DFT results

LaAl<sub>2</sub>Si<sub>2</sub> [P-3m1]
functional: r²SCAN
density: 3.80 g/cm³
energy above competing phases: -7 meV/atom
cohesive energy: 4.55 eV/atom
states at Fermi level: 0.36 per eV per atom

Sc<sub>4</sub>Se<sub>3</sub>S<sub>2</sub> [C2/m]
functional: r2SCAN+rVV10
density: 4.25 g/cm³
energy above competing phases: 28 meV/atom
cohesive energy: 5.50 eV/atom
states at Fermi level: 0.44 per eV per atom

chalcopyrite MgSiN<sub>2</sub>
functional: r2SCAN+rVV10
density: 3.17 g/cm³
energy above competing phases: 33 meV/atom
cohesive energy: 5.45 eV/atom
lab value: MgSiN2 (Pna21): density = 3.12 g/cm³ (X-ray density, X-ray powder diffraction)

MgCdS2 [P-4m2]
functional: r²SCAN
density: 3.48 g/cm³
energy above competing phases: 17 meV/atom
cohesive energy: 3.40 eV/atom

NiGeS [Pbca]
functional: r2SCAN+rVV10
density: 6.12 g/cm³
energy above competing phases: -75 meV/atom
cohesive energy: 4.46 eV/atom

GdAu<sub>3</sub>O<sub>6</sub> [R-3]
functional: r²SCAN
density: 9.85 g/cm³
energy above competing phases: 126 meV/atom
cohesive energy: 4.11 eV/atom

smirnite (Bi<sub>2</sub>O<sub>2</sub>(TeO<sub>3</sub>))
functional: r2SCAN+rVV10
density: 7.97 g/cm³
energy above competing phases: -14 meV/atom
cohesive energy: 4.06 eV/atom
lab value: density = 7.78 g/cm³ (smirnite, specific gravity)

orthorhombic NaTaO<sub>3</sub> [Pnma]
functional: r²SCAN
density: 7.15 g/cm³
energy above competing phases: -56 meV/atom
cohesive energy: 6.41 eV/atom
lab value: density = 7.119 g/cm³ (perovskite type, X-ray cell volume)

Ga<sub>4</sub>SbAs<sub>3</sub> [P-43m]
functional: r2SCAN+rVV10
density: 5.42 g/cm³
energy above competing phases: 29 meV/atom
cohesive energy: 3.37 eV/atom

ScNb<sub>4</sub>C<sub>4</sub>N [P4/nmm]
functional: r²SCAN
density: 7.06 g/cm³
energy above competing phases: 8 meV/atom
cohesive energy: 7.44 eV/atom
states at Fermi level: 0.27 per eV per atom

HgIn<sub>4</sub>P<sub>5</sub> [I-4]
functional: r2SCAN+rVV10
density: 5.35 g/cm³
energy above competing phases: 108 meV/atom
cohesive energy: 3.08 eV/atom
states at Fermi level: 0.34 per eV per atom

Pb<sub>3</sub>SeS<sub>2</sub> [I4/mmm]
functional: r²SCAN
density: 7.66 g/cm³
energy above competing phases: 9 meV/atom
cohesive energy: 3.48 eV/atom

ScHfPS<sub>2</sub> [P3m1]
functional: r²SCAN
density: 4.78 g/cm³
energy above competing phases: 89 meV/atom
cohesive energy: 5.66 eV/atom

CuBe3AlO5 [P3m1]
functional: r2SCAN+U
density: 4.09 g/cm³
energy above competing phases: 12 meV/atom

CuHg [P2<sub>1</sub>3]
functional: r²SCAN
density: 13.09 g/cm³
energy above competing phases: 214 meV/atom
cohesive energy: 1.97 eV/atom
states at Fermi level: 0.29 per eV per atom

Sc<sub>2</sub>TcAu [Fm-3m]
functional: r²SCAN
density: 9.02 g/cm³
energy above competing phases: 63 meV/atom
cohesive energy: 4.98 eV/atom
states at Fermi level: 0.31 per eV per atom

BiScTeO6 [P-31c]
functional: r²SCAN
density: 6.52 g/cm³
energy above competing phases: 24 meV/atom
cohesive energy: 4.80 eV/atom

Zr3Al2SiN [Fd-3m]
functional: r²SCAN
density: 5.51 g/cm³
energy above competing phases: 206 meV/atom
cohesive energy: 5.71 eV/atom
states at Fermi level: 0.40 per eV per atom

Bi<sub>2</sub>NiO<sub>4</sub> [P4/ncc]
functional: r2SCAN+U
density: 8.78 g/cm³

Mg<sub>4</sub>RhPtAgCd [P4/mmm]
functional: r²SCAN
density: 7.59 g/cm³
energy above competing phases: 28 meV/atom
cohesive energy: 3.18 eV/atom
states at Fermi level: 0.34 per eV per atom

ScAlTeO<sub>6</sub> [P4<sub>2</sub>nm]
functional: r²SCAN
density: 5.10 g/cm³
energy above competing phases: 48 meV/atom
cohesive energy: 5.48 eV/atom

AgPb<sub>2</sub>Mg<sub>2</sub>V<sub>3</sub>O<sub>12</sub> [I4<sub>1</sub>/acd]
functional: r2SCAN+U
density: 5.86 g/cm³
energy above competing phases: -1 meV/atom

RuAl2 [P6222]
functional: r²SCAN
density: 6.23 g/cm³
cohesive energy: 5.24 eV/atom
lab value: RuAl2 (Fddd): density = 6.206 g/cm³ (X-ray)

Pt2BeGa2 [P-3m1]
functional: PBEsol
density: 12.15 g/cm³
energy above competing phases: 65 meV/atom
states at Fermi level: 0.27 per eV per atom